Calculated properties

* GeSnC (space group Ima2, no. 46): DFT (PBEsol) formation energy 0.59 eV/atom
* ordered In0.8Al0.1Ga0.1P0.6Sb0.4 (space group C2, no. 5): DFT (PBEsol) formation energy -0.14 eV/atom
* Ba4AgAu2Bi (space group R3m, no. 160), R3m configuration, 50% heteroatomic pairs: r2SCAN meta-GGA volume 34.7 Å³/atom
* InAu3O6 (space group P-1, no. 2): MACE-MPA-0+D3(BJ) (machine-learned potential) volume 14.0 Å³/atom
* SrCaY4O8 (space group F-43m): MS1 calculated smallest direct gap 4.694 eV
* Ni4Pd3In3 (space group P2/m), on the lattice of Ni4Cu3In3: HISS calculated band gap 0.00 eV
* Ti3Co2PtSi3 (space group Cm), +1% uniaxial strain along [001]: r2SCAN meta-GGA density of states within about 0.2 eV of the Fermi level 0.659 states/eV per atom, energy relative to the unstrained cell 0.702 meV/atom, uniaxial stress, positive in tension 1.711 GPa
* Ta4TiAl3 (space group Fmmm, no. 69), using the Zr4TiAl3 cell parameters: optPBE-vdW density of states within about 0.2 eV of the Fermi level 1.017 states/eV per atom
* Sc2Mn2Ga2C (space group C2/m, no. 12), at 5 GPa: DFT (PBEsol) lattice constant a 10.26 Å, lattice constant b 3.234 Å, lattice constant c 6.873 Å, density 6.074 g/cm³, mean distance to the nearest neighbour 2.115 Å, shortest distance from Mn to its first shell of neighbours 1.813 Å
* CuCN2 (space group R-3m, no. 166): DFT (PBEsol) formation energy 0.36 eV/atom
* C16H4F6P2S2 (space group P-1, no. 2): r2SCAN meta-GGA electron effective mass 3.55 m_e
* ScZrBi (space group I4/mmm): PET-OMAD-S (machine-learned potential) formation energy -0.57 eV/atom